Calculated properties

- Y2AgAl8 (P4/mmm): r2SCAN reflectance (λ = 450 nm) 65 %, reflectance (λ = 550 nm) 60 %, reflectance (λ = 633 nm) 54 %, reflectance (λ = 650 nm) 53 %
- Sc2IrPd3Ge4 (P-4m2): r2SCAN lightness (L*) 79, CIE 1976 a* coordinate 0.00, b* value 5, C* (CIELAB color) 5